- sodium diffusion along the Si²⁺–O–Si⁴⁺ bridge (across site 15, ∠Si–O–Si = 142°) in Si(001)/SiO$_{2}$ interface model A with a net charge of +1: HSE06 (CP2K, on relaxed structures, arrangements: 3) energy change ΔE of the diffusion jump 1.14 eV
- Si hopping along Si⁴⁺-O-Si⁴⁺ in amorphous SiO2 with an oxygen vacancy (across 3: Si-O-Si 118°): HSE06 (remark: the structure didn't stay intact) energy change ΔE of the diffusion jump 3.19 eV
- Ge migration along the Si⁰–Si³⁺–O path at the Si(110)/SiO$_{2}$ interface (model A, entry 13, Si–Si = 2.39 Å, Si–O–Si = 137°): HSE06 (VASP, on relaxed structures, arrangements: 3) energy change ΔE of the diffusion jump 0.530 eV
- P migration along the Si⁰–Si³⁺–O path at the Si(001)/SiO$_{2}$ interface (model A, entry 5, Si–Si = 2.33 Å, Si–O–Si = 131°): r²SCAN (VASP, relaxed, arrangements: 3) energy change ΔE of the diffusion jump 2.71 eV
- O→Si⁴⁺→AlH jump of Te around site 30 in model B of the Si(001)/SiO$_{2}$ interface (AlH occupying the O site, Si-O-Si bond angles of 153° and 157°): PET-MAD (a learned potential, repeats: 2x2x1) energy change ΔE of the diffusion jump -2.44 eV
- lead atom hopping via Si⁰–Ge–O, where germanium takes the place of Si³⁺, in model A of the +2.5%-strained Si(001)–SiO$_{2}$ interface (entry no. 2, Si–Si distance 2.33 Å, Si–O–Si angle 124°): PET-MAD (a learned potential) energy change ΔE of the diffusion jump -1.71 eV
- As hopping along Si⁰-Si¹⁺-O at a Si(110)/SiO2 interface, model B (entry 29: Si-Si 2.41 Å, Si-O-Si 133°) at -1.2% strain: HSE06 (CP2K, on relaxed structures) energy change ΔE of the diffusion jump -0.360 eV
- H hopping along O-Si⁴⁺-O at a thick Si(001)/SiO2 interface, model D (around 16: Si-O-Si 131° and 139°) with charge +1: r²SCAN (CP2K, relaxed, arrangements: 3) energy change ΔE of the diffusion jump 0.450 eV
- Si hopping along Si³⁺-Ge(for O)-Si⁴⁺ at a Si(001)/SiO2 interface, model A (across 1: Si-O-Si 118°): r²SCAN (CP2K, relaxed) energy change ΔE of the diffusion jump -0.590 eV
- S diffusion along the Si⁰–Si³⁺–O pathway at a thick Si(001)/SiO$_{2}$ interface (model H, entry 22, Si–Si distance 2.42 Å, Si–O–Si angle 142°): HSE06 (VASP, on a learned potential's structure, mesh: 2) energy change ΔE of the diffusion jump 2.76 eV
- Si(3+)→O→Si(4+) diffusion step of Ga (a-SiO$_{2}$ with one V$_{O}$, across site 1, θ(Si-O-Si) = 115°): HSE06 (VASP, on a learned potential's structure, mesh: 2) energy change ΔE of the diffusion jump 0.870 eV
- B diffusion (q = +1) via O-Si⁴⁺-O around site 34 in thick, rough SiO$_{2}$/Si(001) interface model C (Si-O-Si bond angles of 150° and 149°): HSE06 (CP2K, on relaxed structures, arrangements: 3) energy change ΔE of the diffusion jump -1.55 eV